DFT results

crystal & space group & functional & average nearest-neighbor distance around Zr (CN = 5) [Å] \\
\hline
ZrNb3Ti4Ge4 & No. 38 & r2SCAN meta-GGA & 2.719 \\